r2SCAN run on Ag2FeF6 (C2/m, #12) finished: Fe–F nearest-neighbor distance = 1.89 Å, Ag–F nearest-neighbor distance = 2.26 Å